Calculated properties

At the PBEsol level, HfZrO4 in I-4m2 (at 10 GPa) (remark: without LO-TO splitting) shows a highest optical phonon frequency at Γ of 687 1/cm. According to EAM (force field), intermetallic Ta2Co in I4/mcm (-3% isotropic strain within the (001) plane) (remark: without LO-TO splitting) has a highest optical phonon frequency at Γ of 287 1/cm. At the PBEsol level, Mg2NiCu in Fm-3m (remark: without LO-TO splitting) shows a highest optical phonon frequency at Γ of 305 1/cm. At the r²SCAN+D3(BJ)-ATM level, ScAuS2 (scandium gold sulfide) in P3m1 (remark: without LO-TO splitting) shows a highest optical phonon frequency at Γ of 392 1/cm. According to PBEsol, LaPdAs in I41md (remark: without LO-TO splitting) has a highest optical phonon frequency at Γ of 241 1/cm. According to PET-OMAD-S (machine-learned potential), MgS2 (magnesium sulfide) in Pnnm (remark: without LO-TO splitting) has a highest optical phonon frequency at Γ of 493 1/cm. At the PBEsol level, D022 TaNi3 in I4/mmm ((100) plane strained biaxially by +2.4%, remaining dimensions unchanged) (remark: without LO-TO splitting) shows a highest optical phonon frequency at Γ of 234 1/cm. At the PET-OMat-S (machine-learned potential) level, In6PAs4Sb in P3m1 (remark: without LO-TO splitting) shows a highest optical phonon frequency at Γ of 283 1/cm. According to r2SCAN, SrLaO4 in Cm (remark: doubtful: a missing or small moment may come from starting with too little spin, or none; without LO-TO splitting) has a highest optical phonon frequency at Γ of 1025 1/cm. At the PBEsol level, CsAuO2 in C2/m (remark: without LO-TO splitting) shows a highest optical phonon frequency at Γ of 567 1/cm. According to r2SCAN, AgGaCl3Br in P1 (+2% axial strain along [100] at fixed cross-section) (remark: without LO-TO splitting) has a highest optical phonon frequency at Γ of 358 1/cm. At the PBEsol level, Sc6Ga2N (scandium gallium nitride) in Fm-3m (remark: without LO-TO splitting) shows a highest optical phonon frequency at Γ of 525 1/cm.